DFT results

* free-standing Hf<sub>0.5</sub>Zr<sub>0.5</sub>O<sub>2</sub> slab (parent phase: tetragonal P42/nmc, orientation: (001), cation layers: 6), indexed on a 3.6 × 3.6 × 5.2 Å cell, Hf and Zr in alternate planes, with 1 × (3 O replaced by 2 N) on each face per 26 Å² cell: LDA on r2SCAN+rVV10 geometries (remark: not checked against measurements) relative energy of the parent bulk polymorph, referenced to bulk monoclinic P21/c 84.5 meV per cation
* scission of Si<sub>3</sub>H<sub>8</sub>* into SiH<sub>3</sub>SiHSiH<sub>3</sub>* and H* on the (011) face of PtSi terminated by Si (axes b < a < c): rev-vdW-DF2 Si-H separation at the saddle point for the dissociating bond 1.73 Å, ν<sub>imag</sub> of the transition state (magnitude, slab frozen) 223 cm⁻¹, net Bader charge of the adsorbate at the transition state -0.23 e, ZPE(TS) − ZPE(reactant state) -0.08 eV